compound  space group  theory  ΔH<sub>mix</sub> relative to SnO<sub>2</sub> (P42/mnm) and GeO<sub>2</sub> (P42/mnm) [meV per atom]
SnGe<sub>3</sub>O<sub>8</sub>  No. 71  PBEsol+D3(BJ)  37.99